a-InGaZnO4 (cooling rate 3 K/ps), O atom (bonded to 2 In and 1 Ga; 3.02 Å from the defect) at an O vacancy holding one H (charge +1; as H on metal; the missing O was bonded to 1 Ga and 3 Zn; nearest metals Ga at 1.8 Å, Zn at 1.9 Å, Zn at 2.9 Å, Zn at 3.1 Å and Ga at 3.3 Å) by r²SCAN (remark: such values missed their lab check; a learned potential made the glass; includes a lasting rearrangement of the glass) => ¹⁷O C_Q 4.34 MHz, asymmetry parameter of the nuclear quadrupole interaction 0.44
gas-phase DEA channel SbCl3(OH2) + e⁻ → SbCl2(OH2)⁻ (as loosely bound fragments) + Cl by ωB97M-V//ωB97X-D3(BJ) (remark: not checked against measurements; a ground state's spin is unsure) => 0 K thermochemical limit for the reaction 1.34 eV
dried a-SiO2 with strained, exposed Si sites and 1.4 free OH/nm², reaction aniline → NHPh* + H* (by N-H scission, opening one of the surface's Si-O bonds), supercell area of 1.45 nm² by r2SCAN+rVV10 (remark: not checked against measurements; one patch of a glass that a learned potential made; the slab has a lower form) => ΔEr for forming the adsorbed products from the non-interacting reactants -1.99 eV
4H-SiC(0001), with one H on each top Si atom, O atom (in OH; bonded to H, and to Si of the surface) of reacted atomic O (turned into OH (with H from the slab, on Si)), coverage 1.02 per nm² by HSE06 ΔSCF on r2SCAN+rVV10 geometries (remark: not checked against measurements; other products may be lower) => O 1s binding energy shift relative to O bonded to 2 H in gas-phase H2O -2.64 eV
oxygen vacancy in Ru(0001)/a-HfO2/Ru(0001) stack, distance to the outermost electrode plane 2.2 Å, interface 1, neighbours: 3 Hf, 1 Ru, sheet density 10.5×10¹³ cm⁻² by HSE06 (remark: one site in one model; includes a wider rearrangement of the stack; run without spin; not checked against measurements) => formation energy at the Fermi energy of the electrode, using the O2 molecule as the chemical potential reference 3.78 eV, scavenging energy for moving this site's O to an interstitial site inside the electrode (negative = favourable) 4.85 eV, energy to move O from this site to the nearer interface (negative if favorable) 0.29 eV
α-Si3N4 (space group P31c), Li on Si's site, on the 6c site with 4 N neighbours at a mean 1.74 Å, in the growth that favours it most, with chemical potentials relative to the elements of -1.62 eV for Li and -1.6 eV for Si by r2SCAN with HSE06 band edges (remark: an unsure finite-size correction; not checked against measurements) => formation energy at the VBM for charge state -3 13.35 eV, defect formation energy with EF halfway between the VBM and CBM 4.15 eV
amorphous Si2N2O (1.7 NH2/nm², 3.4 OH/nm², 3.4 NH/nm²), reaction O-H* + SnCl4 → O-SnCl3* + HCl, supercell area of 1.18 nm² by r2SCAN+rVV10 (remark: its edge-sharing tetrahedra may be unusually reactive; one patch of a glass that a learned potential made; the slab has a lower form) => newly formed Sn-O bond length in the product 1.96 Å
orthorhombic CaSi (space group No. 63), calcium vacancy by PBEsol + dilute-defect thermodynamics (remark: not checked against measurements) => E_f,eff (low T, stoichiometric composition) 1.58 eV
single Si adatom on the Cu(111) surface by r2SCAN+rVV10 (remark: this method missed its lab check on barriers) => hopping diffusion barrier E_hop along the lowest-barrier direction 0.061 eV
(001)-oriented polar orthorhombic Hf0.5Zr0.5O2 (space group Pca2_1) between short-circuited (110)-oriented niobium electrodes, MFM stack with abrupt interfaces, single-domain ordered-alloy FE of 8 cation layers, BCC niobium strained to the FE lattice, P counted from nonpolar cubic fluorite by r2SCAN+rVV10 (remark: the same calculation in HSE06 missed its lab check) => electron Schottky barrier height with polarization pointing away from the interface 1.13 eV, electron injection barrier at the electrode to which the polarization points 0.90 eV, φBp at the interface where P points from the electrode into the film 3.50 eV, hole barrier height for polarization directed toward the interface 3.73 eV
CH2C(O)CHCHCH_ads on molybdenum (110) by RPBE//rev-vdW-DF2 (remark: the same calculation in rev-vdW-DF2 missed its lab check) => formation energy w.r.t. CH4(g) + H2O(g) + H2(g) 4.95 eV
freestanding (001)-oriented ZrO2 thin film 6 cation layers thick, cut from the ferroelectric orthorhombic Pca2_1 phase, polar axis [001], 27 Å² surface cell with 1 × (N substituted for O on the P+ surface, H⁺ adsorbed on the P− surface) by HSE06 on r2SCAN+rVV10 geometries (remark: not checked against measurements; rough, as the bare film leaves this phase) => ΔE per added surface charge pair vs. the bare slab (NH3 consumed, H2O released, ΔE < 0 is favorable) 2.318 eV
heavily tin-doped GaAs (F-43m, 1.4×10²¹ dopant atoms/cm³ on 6.25% of the gallium sites), non-SOC calculation, ordered array of neutral impurities, host at its undoped r2SCAN lattice constants by TASK on r2SCAN geometries (remark: not checked against measurements) => spectral weight of the unfolded band at the Fermi surface 60 %, Sn contribution to the band at the Fermi level 18 %, wavefunction weight of the undoped band on the replaced atom at kF 3.9 %
gaseous InHEt, name: ethylhydridoindium by r2SCAN-D4//ωB97X-D3(BJ) (remark: not checked against measurements) => vertical ionization potential 7.10 eV, adiabatic IE 6.21 eV, E(neutral) − E(anion) with both at the neutral equilibrium geometry 0.77 eV, EA_adiab 1.23 eV, VDE (anion) 1.44 eV
an N vacancy near the interface of SiO2 on the polar faces of GaN, 5.9 Å into the GaN from interface 2, the N face, (000-1), of GaN against SiO2, total charge +2, reaction: H in the N vacancy → the vacancy + H on a nearby anion by r2SCAN + transition-state theory with a kT/h prefactor (remark: one path at one site in one model; not checked against measurements) => lg(kf/s⁻¹), ZPE-corrected, at 125 °C -15.0, lg(kf/s⁻¹), ZPE-corrected, at 400 °C -3.4, log10 k_−1 (k_−1 in s⁻¹, reverse step, ZPE-corrected) at 125 °C -1.5, log10 k_−1 (k_−1 in s⁻¹, reverse step, ZPE-corrected) at 400 °C 4.6
cubic RuSi (space group No. 221), off-center C_Si by LAK + defect scattering theory (remark: not checked against measurements) => specific residual resistivity (dilute limit) 9.62 μΩ cm per at.%